- amorphous TiSi2O6 network, one HCl molecule, at one cell's bottleneck, in a ring of 2 Ti, 4 Si and 6 O atoms, centred 1.8 Å from the nearest atom of the undisturbed glass, closest contact H to O 2.14 Å, at the transition state: r2SCAN+rVV10 (remark: a learned potential made the glass; for the intact gas, which may also react with the glass) Bader charge of the molecule 0.02 e, bond length in the molecule 1.279 Å, largest displacement of an atom of the glass 0.87 Å, strain energy of the glass 0.71 eV